First-principles data

[GGA-PBE] ordered SnS0.2Te0.8 (space group I4/mmm), uniaxial [001] strain of +0.75%: energy relative to the unstrained cell = 0.539 meV/atom, uniaxial stress, positive in tension = 0.729 GPa
[PET-OMAD-S+D3(BJ) (machine-learned potential)] ordered MoS0.75Te1.25 (space group Pm), (001) plane strained biaxially by +3%, remaining dimensions unchanged: energy relative to the unstrained cell = 23.76 meV/atom, mean in-plane stress, positive in tension = 5.726 GPa
[PBEsol+D3(BJ)] indium(II) telluride (space group P6_3/mmc), (0001) biaxial strain, ε = -1.2%: energy relative to the unstrained cell = 1.971 meV/atom, mean in-plane stress, positive in tension = -0.871 GPa
[PET-MAD-S 1.6 (machine-learned potential)] C1 Hf1 N5 Ti5 (space group Cm), uniaxial [100] strain of -0.5%: energy relative to the unstrained cell = 0.348 meV/atom, uniaxial stress, positive in tension = -2.249 GPa
[PET-OMat-S (machine-learned potential)] HfCoSi (hafnium cobalt silicide) (space group F-43m), (110) biaxial strain, ε = -0.75%: energy relative to the unstrained cell = 1.315 meV/atom, mean in-plane stress, positive in tension = -1.720 GPa
[PET-MAD-S 1.6 (machine-learned potential)] Ba2ZrTiO6 (barium zirconium titanium oxide) (space group P4mm), uniaxial [100] strain of -2%: energy relative to the unstrained cell = 4.353 meV/atom, uniaxial stress, positive in tension = -5.051 GPa
[SevenNet-0 (machine-learned potential)] LaThW2B8 (lanthanum thorium tungsten boride) (space group Amm2), (001) biaxial strain, ε = +1.5%: energy relative to the unstrained cell = 4.063 meV/atom, mean in-plane stress, positive in tension = 3.673 GPa
[EDIP (force field)] Si (space group Ia-3), +2% biaxial strain in the (001) plane, other dimensions held: energy relative to the unstrained cell = 11.88 meV/atom, mean in-plane stress, positive in tension = 5.038 GPa
[Stillinger-Weber (force field)] Cd1 Se1 Te1 Zn1 (space group P3m1), uniaxial [11-20] strain of +0.8%: energy relative to the unstrained cell = 0.337 meV/atom, uniaxial stress, positive in tension = 0.491 GPa
[GGA-PBE] Mg2 Se1 Te3 Zn2 (space group Pmm2), +5.4% shear, axes [001] and [010]: energy relative to the unstrained cell = 5.983 meV/atom, shear stress = 1.177 GPa
[GGA-PBE] ordered Cd0.5Zn0.5S (space group R3m), (0001) plane strained biaxially by -3%, remaining dimensions unchanged: energy relative to the unstrained cell = 19.52 meV/atom, mean in-plane stress, positive in tension = -4.624 GPa
[SevenNet-l3i5 (machine-learned potential)] Ge1 Mg1 O5 Ti1 (space group Amm2), (010) plane strained biaxially by +2.4%, remaining dimensions unchanged: energy relative to the unstrained cell = 13.25 meV/atom, mean in-plane stress, positive in tension = 7.268 GPa